| Compound | Functional | Shortest distance across [Å] | Interface dipole [eV] |
|---|---|---|---|
| TiTe2(0001) grown on ScAlN2(010) [wurtzite (10-10)] | r²SCAN+rVV10 | 3.10 | 1.38 |
| Fm-3m LaTe(100) on R-3c LaAlO3(11-20) | r²SCAN+rVV10 | 2.35 | -0.02 |
| I41md NbP(103) on C2/c MgGeO3(110) | r²SCAN+rVV10 | 2.10 | 0.72 |
| MoSi2(001) grown on HfO2(010) (Pbca) | r²SCAN+rVV10 | 1.72 | 1.11 |
| Ta2Se3(10-1) grown on rhombohedral InSe(0001) | r²SCAN+rVV10 | 3.39 | 0.05 |
| V3Sn(111) grown on CaF2(111) | r²SCAN+rVV10 | 2.04 | 1.39 |
| R-3m LiPb(11-20) on F-43m GaN(110) | r²SCAN+rVV10 | 1.94 | -0.80 |
| HgIn(01-12) grown on K2PtCl6(100) | r²SCAN+rVV10 | 2.80 | -0.13 |